At the r2SCAN level, cubic CsSnBr3 (Pm-3m) shows an electron effective mass m* of 0.14 m0. At the PBE+D3 level, Ba2Se3Sr2Te (#123) (superlattice, 1/1 stacking) shows an electron effective mass m* of 0.39 m0. According to PBEsol+D3, Mg4S2SeTe (#160) (superlattice, 1/1 stacking) has an electron effective mass m* of 0.22 m0. At the GLLB-SC level, S2SeTeZn4 (#115) (superlattice, 1/1 stacking) shows an electron effective mass m* of 0.15 m0. At the PBEsol level, CdHgS4Zn2 (#156) (superlattice, 1/1 stacking) shows an electron effective mass m* of 0.11 m0. According to SCAN, CdHgS2Se2Zn2 (#156) (superlattice, 1/1 stacking) has an electron effective mass m* of 0.10 m0. At the PBEsol level, Al2CsF8K (#115) (superlattice, 1/1 stacking) shows an electron effective mass m* of 0.56 m0. At the GLLB-SC level, AsMg3P (#156) (superlattice, 1/1 stacking) shows an electron effective mass m* of 0.35 m0. At the PBEsol level, AsCCsLu2 (#99) shows an electron effective mass m* of 1.90 m0. At the PBEsol level, 2H delafossite copper(I) gallium oxide shows an electron effective mass m* of 0.47 m0. According to PBE+rVV10L, Al2AsPS4Se4 (#3) (superlattice, 1/1 stacking) has an electron effective mass m* of 0.66 m0.